Computed values

Calculations on gaseous Co(allyl) (name: (allyl)cobalt) with ωB97X-D3(BJ) yield a Co Hirshfeld charge of 0.31 e, a sum of Hirshfeld atomic charges over the allyl ligand of -0.31 e, a Hirshfeld spin on Co of 1.92 and a Hirshfeld spin population on the allyl ligand of 0.08.